Calculations on a Sn-on-Al substitution (site 2 of 6) in orthorhombic Ru4IrCu3Al6 [Amm2, no. 38] (16.7% Sn) with r2SCAN yield a lattice constant a of 2.987 Å, a lattice constant b of 4.137 Å, a lattice constant c of 31.61 Å, a mean distance from the doped site to its 8 nearest neighbours of 2.759 Å and a change in volume per atom of 6.295 %.

Calculations on the (100) surface of monoclinic YSc4N5 [C2/m, no. 12] (14.1 Å film) with PET-OMAD-S (machine-learned potential) yield a surface energy of 2.99 J/m².

Calculations on the (001) surface of HfPtSi [Pnma] (11.3 Å film) with PBE yield a work function of 4.12 eV.

With PBE, we obtain for triclinic Sn3PbGe4Si4 [P1, no. 1] (remark: doubtful: it includes the strain energy of another functional's geometry) a formation energy of 0.15 eV per atom.

With PBE+D3(BJ), we obtain for a sheet of Ge2WCrTe6 [R3] (1 layer) a largest spin moment on one atom of 2.769 μB.

With PET-OMat-S (machine-learned potential), we obtain for orthorhombic HfTiN [Cmmm, no. 65] a bulk modulus of 194 GPa.

Calculations on Zn2SiGeN4 [Pc] with MACE-MPA-0 (machine-learned potential) yield a shear modulus (Hill average) of 101.1 GPa, a Young's modulus (Hill average) of 255.5 GPa, a highest zone-centre vibration of the computed cell of 839.4 cm⁻¹, an energy of mixing from ZnGeN2 and ZnSiN2 in the Pna21 structure of 2.029 meV/atom, a Poisson's ratio (Hill average) of 0.264 and a longitudinal speed of sound in a polycrystal of 7.700 km/s.

With WC, we obtain for the (110) surface of L10 FePt (5.7 Å film) a net magnetic moment of 1.75 μB per atom.

Calculations on the (001) surface of monoclinic Al2Ge2O7 [C2/c, no. 15] (13.7 Å film) with PBE0@PBE yield a calculated smallest direct gap of 6.085 eV.

Calculations on neutral interstitial O in tetragonal AgCuGa2Se4 [I-4, no. 82] (32-atom cell, from the pure elements) with BLYP (remark: doubtful: it includes the strain energy of another functional's geometry) yield a formation energy of 0.40 eV.

With PW91, we obtain for monoclinic TaNbS4 [Cm, no. 8] a density of states within about 0.2 eV of the Fermi level of 0.754 states/eV per atom.

Calculations on an ultrathin sheet of monoclinic Sb4SeTe5 [C2/m, no. 12] (1 layer) with HSE06@PBE yield a calculated smallest direct gap of 1.236 eV.

With PBEsol, we obtain for the (10-10) surface of hexagonal ZrN [P63/mmc, no. 194] (5.5 Å film) a mean distance to the nearest neighbour of 2.190 Å, a distance between the film's outermost nuclei of 3.940 Å and a shortest distance between two atoms of 2.168 Å.

Calculations on trigonal Sc2Ge2S5 [P-3m1, no. 164] with LDA yield a mean electron effective mass of 0.35 electron masses.

With r2SCAN, we obtain for the (100) surface of Sr2TiSnO6 [P4/mbm] (8.5 Å film) an electron affinity of 3.65 eV.

Calculations on neutral interstitial S in hexagonal TiS [P63/mmc, no. 194] (36-atom cell) with PBE yield a density of states within about 0.4 eV of the Fermi level of 0.594 states/eV per atom.